First-principles data

tetragonal CNTi$_2$ in I4$_1$/amd, tetragonal, hydrogen hopping between interstitial positions, slowest axis, which lies in the (001) plane, without tunneling correction / PBEsol + harmonic transition-state theory on rescaled r2SCAN geometries and vibrations (remark: not checked against measurements; most of the impurity would be trapped at vacancies, so a measured diffusivity would be lower) / log₁₀[D(100 °C)/(m² s⁻¹)] -12.2 / log₁₀[D(400 °C)/(m² s⁻¹)] -9.9 / log₁₀[D(800 °C)/(m² s⁻¹)] -8.8 / Arrhenius activation energy E$_a$ of diffusion at 400 °C 0.38 eV / base-10 logarithm of the Arrhenius prefactor for diffusion in m²/s at 400 °C -7.0
amorphous-phase Ga$_2$O$_3$, O atom (bonded to 3 Ga; to 2 Ga without the defect; 3.02 Å from the defect) at an O vacancy holding one H (charge -1; as H on metal; the missing O was bonded to 3 Ga; nearest metals Ga at 1.7 Å, Ga at 1.9 Å, Ga at 2.3 Å, Ga at 3.4 Å and Ga at 3.6 Å) / LAK on r2SCAN geometries (remark: such values missed their lab check; a learned potential made the glass; metals trap two of the electrons, and in HSE06 such forms are almost never as stable as charge +1; the sign means little, as η is near 1) / ¹⁷O quadrupolar coupling constant C_Q 4.94 MHz
SiO2 in P3121, α-quartz structure, in biaxial tension in (10-10), equal strains in the plane, free along its normal / HSE06 on r2SCAN geometries (remark: not checked against measurements) / ideal strength under biaxial loading estimated at the strain where the r2SCAN stress–strain curve peaks 35.6 GPa
perovskite phase of PbTiO$_3$, epitaxial (001) film, -1% in-plane biaxial strain, P4mm symmetry, axes a$_{pc}$ ≤ b$_{pc}$ / PBEsol on r2SCAN+rVV10 geometries (remark: not checked against measurements; functionals give different space groups) / average Born effective charge of O along the a axis -3.33 e / average Born dynamical charge of O along b -3.33 e / mean cc component of the Born effective charge tensor of O -3.01 e